formula; space group; system; method; remark; result
Mg₂Sc₄Si₃Sn; Amm2, orthorhombic; -; DFT-r2SCAN; -; "optical reflectance for 589 nm light 52.62 %; optical constant n at 589 nm 3.224; 589 nm extinction coefficient 3.062; optical constant n at 193 nm 1.397; 193 nm extinction coefficient 2.391"
Sb₃Sn; Pmm2, orthorhombic; -; DFT-r2SCAN; -; near-Fermi-level density of states (DOS, window half-width ≈ 0.4 eV) 0.408 states/eV per atom
CuSb₃Zr₅; P6₃/mcm, hexagonal; neutral Cu vacancy (V(Cu)), 36-atom supercell, referenced to the pure elements; DFT-r2SCAN; -; formation energy E_f 0.87 eV
AgCd₂GaO₄; I4̄2m, tetragonal; (100) facet, 5.1 Å thick layer; DFT-r2SCAN; -; surface energy γ 1.23 J/m^2
B₅GaP₆; P3m1, trigonal; -; SCAN; doubtful: it includes the strain energy of another functional's geometry; ΔH_f -0.33 eV per atom
As₂GaIn₆Sb₅; Cm, monoclinic; neutral Sb vacancy (V(Sb)) (site 5 of 5), 42-atom supercell, referenced to the pure elements; PET-OMAD-S+D3(BJ) (machine-learned potential); -; formation energy E_f 1.74 eV
Rh₃ScSi₇; R3̄c, rhombohedral; As substituting for Si (As(Si)) (8-fold site), 1 in every 28 substituted; MS-PBEl; doubtful: it includes the strain energy of another functional's geometry; substitution energy 0.81 eV
MoP; P-6m2; Ru substituting for Mo, 1 in 27; vdW-DF-cx; -; near-Fermi-level density of states (DOS, window half-width ≈ 0.4 eV) 0.411 states/eV per atom
BiGeLiTe₃; P3m1, trigonal; -; DFT-PBEsol; doubtful; average electron effective mass 0.21 m_e
HfKTe₂; R3m, rhombohedral; -; DFT-PBEsol; -; mean atomic volume 29.9 Å3/atom
MnNi3S4; P-43m; Se substituting for S, 1 in 16; r2SCAN+rVV10+SOC; -; near-Fermi-level density of states (DOS, window half-width ≈ 0.4 eV) 0.567 states/eV per atom
Zr2Hf4SeS; Amm2; -; HSE12; -; mean atomic volume 19.6 Å3/atom
GeMn₃; P6₃/mmc, hexagonal; -; PBEsol+DMFT; -; "largest persistent d-electron local moment in the paramagnet 1.558 μB; max. d-shell μ_inst 2.435 μB; quasiparticle mass renormalisation 3.661"
C₃NbTaTi₂; R3m, rhombohedral; -; PET-OMat-S (machine-learned potential); -; mean atomic volume 12.1 Å3/atom
PbSSe₂Sn₂; I4/mmm, tetragonal; neutral Se vacancy (V(Se)), 30-atom supercell, referenced to the pure elements; SCAN+rVV10; doubtful: it includes the strain energy of another functional's geometry; formation energy E_f 1.89 eV
SSb₂Te₂; R3̄m, rhombohedral; 2D sheet, 2L; DFT (LDA); -; VBM depth below vacuum 4.97 eV
GaRhZr₄; I422, tetragonal; -; PET-OMat-S (machine-learned potential); -; mean atomic volume 20.0 Å3/atom
Cu10Hg4AlGa; Cmmm; -; r2SCAN+D3(BJ)+SOC; doubtful: it includes the strain energy of another functional's geometry; ΔH_f 0.02 eV per atom
Fe₃GePb₂; P6̄m2, hexagonal; -; DFT-PBEsol; -; "near-Fermi-level density of states (DOS, window half-width ≈ 0.4 eV) 0.874 states/eV per atom; spin polarization around the Fermi energy -25.53 %; largest atomic spin magnetic moment 2.058 μB; enthalpy of mixing ΔH_mix from the P6/mmm end members FeGe and FePb 33.57 meV atom⁻¹"
NiSTe; -; neutral Ni vacancy (V(Ni)) in a sheet, 36-atom host supercell; DFT (LDA); doubtful; work function 4.55 eV
La₃P₂; R3̄m, rhombohedral; (112̄0) facet, 4.1 Å thick layer; DFT-r2SCAN; -; work function 2.25 eV
V2CS; R-3m; (11-20) surface, 9.1 Å film; DFT-PBEsol; -; surface energy γ 2.35 J/m^2
CdCu₂Se₂SnTe₂; Fmm2, orthorhombic; Cl substituting for Te (Cl(Te)), 1 in every 8 substituted; DFT-r2SCAN; -; near-Fermi-level density of states (DOS, window half-width ≈ 0.4 eV) 0.326 states/eV per atom
W2B3; Imm2; -; PET-OMAD-S (machine-learned potential); -; bulk modulus K 309 GPa
Ba₂SiTe₄; P2₁/m, monoclinic; -; M06; -; calculated bandgap energy 2.46 eV
Bi₂GaHf₃Zr₃; P6̄2m, hexagonal; -; PET-OMAD-S (machine-learned potential); -; "G_VRH 49.82 GPa; aggregate Young's modulus Y (VRH) 128.8 GPa; elastic stiffness coefficient c11 171.3 GPa; elastic stiffness coefficient c12 76.09 GPa; elastic stiffness coefficient c13 77.19 GPa; elastic stiffness coefficient c33 136.0 GPa"
Pb8Sn2Se6Te3S; Pm; -; SOGGA; -; mean atomic volume 28.7 Å3/atom
HfMn₂Nb; Fm3̄m, cubic; (110) facet, 6.5 Å thick layer; mBEEF; doubtful: it includes the strain energy of another functional's geometry; surface energy γ 2.26 J/m^2
Cu₂HgSSe₃Si; Cm, monoclinic; (010) facet, 4.0 Å thick layer; DFT-PBEsol; -; VBM depth below vacuum 5.55 eV
ScZrSnC; P-6m2; P substituting for C, 1 in 8; DFT-r2SCAN; -; near-Fermi-level density of states (DOS, window half-width ≈ 0.4 eV) 0.336 states/eV per atom
sodium tetrathiotantalate (Na₃TaS₄); I4̄2m, tetragonal; (100) facet, 12.3 Å thick layer; HISS; -; calculated E_g^dir 3.381 eV
MgO₆Sn₃Zn₂; Cm, monoclinic; neutral Sn vacancy (V(Sn)) (site 3 of 3), 24-atom supercell, referenced to the pure elements; PBEsol+D3; doubtful: it includes the strain energy of another functional's geometry; formation energy E_f 4.84 eV